PBEsol ΔSCF on r²SCAN geometries gives a Mg_Zn center in ZnGaInO4 (P2/m) (Ga and Zn ordered in rows, charge 0, atom: O with 2 Ga at 1.87 to 2.16 Å, 1 Mg at 1.97 Å and 1 Zn at 1.98 Å, 2.0 Å from the defect) (remark: such values missed their lab check) an O 1s XPS chemical shift vs. the equivalent site in the defect-free crystal of -0.13 eV and a ΔEB(O 1s) relative to the perfect-crystal O site average of -0.03 eV.